Calculated properties

non-crystalline InGaZnO₄, O atom (neighbours Zn at 2.07 Å (which has 4 O), In at 2.20 Å (5 O), In at 2.29 Å (5 O), In at 2.36 Å (5 O); 2.4 Å from the defect) at an O vacancy holding one H (charge -1; as H on metal; the missing O was bonded to 3 In; nearest metals In at 1.9 Å, In at 2.0 Å, In at 2.2 Å, Zn at 3.0 Å and In at 3.1 Å); r2SCAN (remark: not checked against measurements; a learned potential made the glass; it may ionize in a larger cell; metals trap two of the electrons, and in HSE06 such forms are almost never as stable as charge +1; without the cell's charged background, about 0.2 eV higher per unit of positive charge; with the core hole its sign may differ); initial-state O 1s binding-energy shift (relative to its element's mean in the defect-free film): -0.27 eV; initial-state O 1s binding-energy shift (relative to the same atom without the defect): 0.67 eV